First-principles data

| compound | space group | functional | remark | result |
|---|---|---|---|---|
| Cd2Mg2Te3S | Cm | GGA-PBEsol | - | formation enthalpy -0.70 eV/atom |
| Zn4CaO5 | C2/m | MACE-MPA-0 (machine-learned potential) | without LO-TO splitting | highest Γ-point phonon frequency 495 cm-1 |